Simulation summary

monoclinic hafnium dioxide (P21/c), Au replacing Hf, M_tot = 0 μ_B at q = -3, M_tot = 1 μ_B at q = -4 / DD-r2SCAN (remark: it has rearranged away from the named sites; one charge is never the lowest (negative U); the host also self-traps holes; such values missed their lab check) / vertical emission energy for radiative hole capture at charge state -4 3.90 eV
zinc-blende SiGe (F-43m), H–Sb complex (H_{i}–Sb_{Si}), ordered alloy, total magnetic moment 0 μB for q = +2 and 1 μB for q = +1, metastable configuration for q = +1 / DD-r2SCAN (remark: one charge is never the lowest (negative U); the pair isn't bound at some charges; such values missed their lab check) / vertical luminescence energy for conduction-band electron capture, initial defect charge +2 0.54 eV / E_opt (vertical), electron photoionization to the conduction band from charge +1 0.68 eV / vertical emission energy for radiative hole capture at charge state +1 0.41 eV / vertical excitation energy from the VBM to the defect level, initial charge state +2 0.55 eV
indium gallium zinc oxide (P2/m), vacancy–Li complex (Va_{In}–Li_{Zn}), cation-ordered structure, In site coordinated by 6 O, average distance 2.19 Å, total magnetic moment 2 μB for q = 0 and 1 μB for q = -1 / r²SCAN (remark: the same atoms are lower as another defect; such energies were too low in their lab check) / vertical luminescence energy for conduction-band electron capture, initial defect charge 0 0.95 eV / vertical excitation energy from the VBM to the defect level, initial charge state 0 0.84 eV
germanium, substitutional Se, M_tot = 1 μ_B at q = +1, M_tot = 0 μ_B at q = 0 / HSE06 (remark: such energies were too low in their lab check) / vertical luminescence energy for conduction-band electron capture, initial defect charge +1 0.20 eV / E_opt (vertical), electron photoionization to the conduction band from charge 0 0.22 eV / vertical emission energy for radiative hole capture at charge state 0 0.57 eV / vertical excitation energy from the VBM to the defect level, initial charge state +1 0.59 eV
c-indium sesquioxide, Li replacing In, In site with O coordination number 6 and average bond distance 2.19 Å, supercell moment 1 μB for charge -1, 0 μB for charge -2 / HSE06 (remark: one charge is never the lowest (negative U); the host also self-traps holes; such energies were too low in their lab check) / vertical emission energy for radiative hole capture at charge state -2 0.49 eV / vertical excitation energy from the VBM to the defect level, initial charge state -1 2.55 eV
beta-trisilicon tetranitride, Zn replacing Si, M_tot = 1 μ_B at q = +1, M_tot = 2 μ_B at q = 0 / HSE06 (remark: the spin is unsure; a lower electronic state was found; such energies were too low in their lab check) / vertical luminescence energy for conduction-band electron capture, initial defect charge +1 1.74 eV / vertical excitation energy from the VBM to the defect level, initial charge state +1 4.03 eV
aluminium nitride, Hg replacing Al, M_tot = 1 μ_B at q = 0, M_tot = 0 μ_B at q = -1 / HSE06 (remark: such energies were too low in their lab check) / vertical luminescence energy for conduction-band electron capture, initial defect charge 0 3.78 eV / E_opt (vertical), electron photoionization to the conduction band from charge -1 4.93 eV / vertical emission energy for radiative hole capture at charge state -1 0.67 eV / vertical excitation energy from the VBM to the defect level, initial charge state 0 1.81 eV
4H-SiC (P63mc), interstitial N, net spin 1 μB at charge +2 and 0 μB at charge +1 / DD-r2SCAN (remark: such values missed their lab check) / vertical luminescence energy for conduction-band electron capture, initial defect charge +2 2.70 eV / vertical excitation energy from the VBM to the defect level, initial charge state +2 0.80 eV
zinc(II) oxide, Ag replacing Zn, M_tot = 1 μ_B at q = 0, M_tot = 0 μ_B at q = -1 / HISS (remark: such values missed their lab check) / vertical luminescence energy for conduction-band electron capture, initial defect charge 0 1.03 eV / E_opt (vertical), electron photoionization to the conduction band from charge -1 2.81 eV / vertical emission energy for radiative hole capture at charge state -1 0.65 eV / vertical excitation energy from the VBM to the defect level, initial charge state 0 2.43 eV
corundum (aluminium oxide), Se replacing O, overall spin moment 1 μB when the defect charge is +3, 0 μB when it is +2, metastable arrangement when it is +3 / DD-r2SCAN (remark: one charge is never the lowest (negative U); such values missed their lab check) / vertical luminescence energy for conduction-band electron capture, initial defect charge +3 6.29 eV / E_opt (vertical), electron photoionization to the conduction band from charge +2 9.43 eV / vertical emission energy for radiative hole capture at charge state +2 0.72 eV / vertical excitation energy from the VBM to the defect level, initial charge state +3 3.86 eV
elemental silicon, Al-vacancy complex (Va_{Si}–Al_{Si}), M_tot = 0 μ_B at q = +1, M_tot = 1 μ_B at q = 0 / DD-r2SCAN (remark: such values missed their lab check) / vertical luminescence energy for conduction-band electron capture, initial defect charge +1 0.87 eV / E_opt (vertical), electron photoionization to the conduction band from charge 0 1.03 eV / vertical emission energy for radiative hole capture at charge state 0 0.12 eV / vertical excitation energy from the VBM to the defect level, initial charge state +1 0.28 eV
gallium(III) nitride, W in an interstitial position, M_tot = 1 μ_B at q = +5, M_tot = 0 μ_B at q = +4 / r²SCAN (remark: an unsure charge correction; one charge would lose its carrier to a band; such energies were too low in their lab check) / vertical luminescence energy for conduction-band electron capture, initial defect charge +5 1.86 eV / vertical excitation energy from the VBM to the defect level, initial charge state +5 0.51 eV